Simulation summary

| crystal | symmetry | system | theory | remark | result |
|---|---|---|---|---|---|
| ordered Cd0.75Zn0.25Te | I-42m | Li in an interstitial position (Li_{i}) | a hydrogen-like model (on r2SCAN's band mass) | a hydrogen-like estimate | donor transition level below the conduction band minimum 0.01 eV; ionisation energy of the defect's deepest level with respect to the closer band edge 0.01 eV |
| InAsSe | Pnma | - | HSE06 | - | calculated smallest direct gap 1.27 eV |